r2SCAN+rVV10 with HSE06 band edges gives the tetragonal NbPd3 (001)/cubic lanthanum nitride (100) interface (remark: this method failed a lab check: a barrier's change between two metals on one substrate) an n-type Schottky barrier of -0.610 eV and a p-type Schottky barrier of 1.25 eV.

r2SCAN+rVV10 with HSE06 band edges gives a cubic aluminum arsenide (111)B/rhombohedral bismuth selenide (0001) heterostructure, lattice match 2 a valence-band offset (film minus the substrate) of -0.618 eV and a conduction-band offset (film minus the substrate) of 1.14 eV.

r2SCAN with HSE06 band edges predicts that a-HfSiO4 with an Au3La metal gate (remark: a learned potential made the glass; doubtful) has a p-type Schottky barrier of 4.88 eV.

r2SCAN+rVV10 predicts that monoclinic HZO (10-2) [ferroelectric hafnia (210)]/orthorhombic magnesium germanium nitride (010) has a work of separation W_sep of 1.92 J/m^2, a shortest interfacial contact distance of 1.88 Å and an interface dipole potential of -0.669 eV.

r2SCAN+rVV10 gives cubic niobium-germanium (111)/cubic zirconia (111) a shortest interfacial contact distance of 2.09 Å and an interface dipole potential of -0.141 eV.

r2SCAN+rVV10 with HSE06 band edges gives Fm-3m ScAs(100) on F-43m AlP(100) (remark: this method failed a lab check: a barrier's change between two metals on one substrate) an n-type Schottky barrier of 1.40 eV and a p-type Schottky barrier of 0.862 eV.

r2SCAN+rVV10 with HSE06 band edges gives GaTe on MoSe2 (remark: this method failed a lab check: barrier for holes) a valence-band offset (bottom layer minus the top layer) of 0.0540 eV.

r2SCAN+rVV10 gives hexagonal LaCu2 (10-11)/cubic strontium titanate (100) a shortest interfacial contact distance of 2.51 Å and an interface dipole potential of -0.798 eV.

r2SCAN+rVV10 gives orthorhombic Sr3As4 (110)/orthorhombic SrN6 (001) a work of separation W_sep of 0.703 J/m^2, a shortest interfacial contact distance of 2.67 Å and an interface dipole potential of -1.12 eV.

r2SCAN+rVV10 with HSE06 band edges gives the cubic YZn (100)/cubic aluminum phosphide (100) interface (remark: this method failed a lab check: a barrier's change between two metals on one substrate) an n-type Schottky barrier of 0.770 eV and a p-type Schottky barrier of 1.49 eV.

r2SCAN+rVV10 gives Fm-3m Ag(100) on Pnma SrZnO2(101), fit 2 a shortest interfacial contact distance of 2.39 Å and an interface dipole potential of 1.06 eV.

r2SCAN+rVV10 with HSE06 band edges predicts that a hexagonal SrP (10-10)/cubic barium stannate (110) heterostructure has a valence-band offset (film minus the substrate) of 2.49 eV and a conduction-band offset (film minus the substrate) of 1.04 eV.

r2SCAN+rVV10 with HSE06 band edges predicts that I4/mmm TiAl3(101) on Immm K2PtS2(011) (remark: this method failed a lab check: a barrier's change between two metals on one substrate) has an n-type Schottky barrier of 0.467 eV and a p-type Schottky barrier of 1.94 eV.

HSE06 with r2SCAN's spin-orbit shift predicts that an indium oxybromide/molybdenum disulfide heterobilayer has a computed band gap Eg of the bottom layer of 2.07 eV and a computed band gap Eg of the top layer of 3.65 eV.

r2SCAN+rVV10 gives orthorhombic Rb2Se3 (010)/tetragonal barium titanate (100) a work of separation W_sep of 0.801 J/m^2, a shortest interfacial contact distance of 2.72 Å and an interface dipole potential of -1.93 eV.

DFT (r2SCAN) predicts that Li3Tl (Fm-3m) has a magnetization M of 0.00 μB per atom.